Calculated properties

Task: estimate the HSE06 result for interstitial W in wurtzite GaN in P63mc (charge +1, spin 1/2, about Cs symmetry).
Answer: total gallium spin population 0.15 electrons, total nitrogen spin population 0.22 electrons and total tungsten spin population 0.63 electrons

Q: What does r²SCAN+rVV10//rev-vdW-DF2 give for the reaction CH3CHCH2* → CH2CHCH2* + H* on Si-terminated IrSi(011) (axes b < a < c) precovered with 5.1 Cl per nm² (1.57 nm² cell) (remark: the same calculation in rev-vdW-DF2 missed its lab check on clean surfaces' barriers; the layer rearranges into a higher form than its reference, and a lower one may exist)?
A: The activation energy from the adsorbed reactant is 0.50 eV, the reverse barrier height, Eb,rev, from products at infinite separation on the surface is 0.78 eV and the transition-state destabilization relative to the clean surface, both energies referenced to the gas (positive = less stable) is 0.46 eV.